Task: estimate the RPBE ΔSCF on r2SCAN+rVV10 geometries result for a C atom (bonded to O and Cr, and to 3 Mo of the surface; one of 3 alike) of intact adsorbed Cr(CO)6 on adsorbate-free Mo(110) (adsorbate coverage of 0.89 per nm²) (remark: not checked against measurements).
Answer: C 1s BE shift (adsorbate-free surface WF added, ref. C bound to O and Cr in Cr(CO)6 gas) -4.13 eV

Task: estimate the RPBE//r2SCAN+rVV10 result for the reaction 1/2 Cl2(g) → Cl(surface) on Au(100) surface carrying 11.9 adsorbed chlorine atoms per nm², with no termination before adsorption (lateral cell area of 1.34 nm²) (remark: r2SCAN+rVV10 missed its lab check; a rebuilt layer, which a real surface needn't reach).
Answer: mean energy change of the reaction on going from zero to this coverage -0.48 eV and interval-averaged reaction energy (coverage from 8.9/nm² to the current coverage) -0.36 eV

Q: What does HSE06-D3(BJ)//r2SCAN+rVV10 give for the etch step (*Ge)(*GeH)2GeCl + HCl(g) → (*GeH)2GeCl2 + *GeH (HCl breaking the Ge-Ge back bond) on Ge(110), with one H on each top Ge atom (1.36 nm² cell) (remark: its k-points omit Γ, so the gap may be too wide)?
A: The theoretical E_gap (thin slab, incl. surface states, before reaction) is 2.47 eV, the pre-reaction highest occupied energy level of the slab with respect to vacuum is -5.38 eV, the vacuum-referenced lowest unoccupied eigenvalue of the slab prior to the step is -2.90 eV, the theoretical thin-slab energy gap at the reaction saddle point, taking surface states into account is 1.56 eV and the theoretical energy gap E_g of the thin slab with its surface states after reaction, before product desorption is 2.43 eV.

Q: What does r2SCAN-D4//ωB97X-D3(BJ) give for the gas-phase dissociative ionization e⁻ + Y(NH2)(NMe2)2 → Y(NH2)(NMe2)⁺ + NMe2 + 2 e⁻ (remark: not checked against measurements)?
A: The thermochemical reaction threshold ΔE(0 K) is 8.58 eV.